1. lanthanum niobium oxide (LaNbO4) in I41/a, point defect Ba_La, substitution level 1/4: GGA-PBEsol (remark: doubtful: it includes the strain energy of another functional's geometry) substitutional energy 4.21 eV
2. ordered W0.5Mo0.5O3 in P4cc, substitutional vanadium impurity at the Mo site, substitution level 1/4: PET-OMAD-S (machine-learned potential) substitutional energy 0.62 eV
3. wurtzite GaAs, point defect Pb_Ga, substitution level 1/24: GGA-PBE (remark: doubtful: it includes the strain energy of another functional's geometry) substitutional energy 1.42 eV
4. cubic Laves phase Cr2Nb, point defect Ti_Cr, substitution level 1/16: SevenNet-0 (machine-learned potential) substitutional energy 0.46 eV